Computed values

r²SCAN molecular dynamics predicts that one impact of a neutral 5 eV Cl atom on (100)-oriented Si slab with a 2×1 reconstruction and every dimer atom singly terminated by Cl (0° incidence, line of flight 1.91 Å from Si located 1.2 Å under the top and 0.14 Å from Si located 2.5 Å under the top, surface temperature 0 K, depths relative to the host's highest atom, below positive) (remark: one trajectory, not a mean) has a potential energy gained by the system at time 75.3 fs of -0.84 eV, a potential energy gained by the system at time 87.1 fs of -0.48 eV, a potential energy gained by the system at time 101.7 fs of 2.37 eV, a potential energy gained by the system at time 104.7 fs of 2.54 eV, a potential energy gained by the system at time 182.7 fs of 2.47 eV and a potential energy gained by the system at time 224.7 fs of 2.08 eV.
r²SCAN molecular dynamics gives one impact of a neutral 25 eV Ar atom on fluorinated monoclinic HfO2(-111), with 18.3 F per nm², after adding 3.1 HF per nm² (impinging along the normal, aimed 0.1 Å from the highest Hf, with the line 0.82 Å from an F atom 1.7 Å over the top and 0.10 Å from an Hf atom in the top level, surface at 0 K, depths below the host's highest atom (above it negative)) (remark: the total energy wasn't well conserved; one trajectory, not a mean) a potential energy gained by the system at time 1.2 fs of -0.01 eV, a potential energy gained by the system at time 7.1 fs of 0.13 eV, a potential energy gained by the system at time 13 fs of 1.59 eV, a potential energy gained by the system at time 20.4 fs of 6.99 eV, a potential energy gained by the system at time 29.5 fs of 2.04 eV and a potential energy gained by the system at time 39.8 fs of 8.07 eV.
r²SCAN molecular dynamics predicts that the recoil ejection of AlF3 from the surface of fluorinated (0001) surface of α-Al2O3 with 15.3 bridging F per nm² (6.572 eV outward normal kick, whole AlF3 moiety with shared ligands, anchored by 3 Al-O and 3 F-Al bonds, Al 0.84 Å below the highest atom, 1.37 nm² cell, 0 K, 1 trajectory) (remark: may be off, as the trajectory didn't conserve energy well) has a potential energy gained by the system at time 15.09 fs of 2.38 eV, a potential energy gained by the system at time 37.54 fs of 4.36 eV, a potential energy gained by the system at time 79.54 fs of 5.49 eV, a potential energy gained by the system at time 145.54 fs of 5.53 eV and a potential energy gained by the system at time 223.53 fs of 5.79 eV.
r²SCAN molecular dynamics predicts that one impact of a neutral 50 eV Ar atom on α-quartz SiO2(0001) (9.7 geminal silanols per nm²) with 9.7 OH per nm² replaced by Cl (impinging along the normal, aimed 0.1 Å from the highest Si, with the line 1.31 Å from an Cl atom 1.5 Å over the top and 0.10 Å from an Si atom in the top level, surface at 0 K, depths below the host's highest atom (above it negative)) (remark: one trajectory, not a mean) has a potential energy gained by the system at time 0.8 fs of 0.00 eV, a potential energy gained by the system at time 5 fs of 0.09 eV, a potential energy gained by the system at time 9.2 fs of 0.95 eV, a potential energy gained by the system at time 13.4 fs of 4.91 eV, a potential energy gained by the system at time 17.8 fs of 12.11 eV and a potential energy gained by the system at time 23.7 fs of 13.19 eV.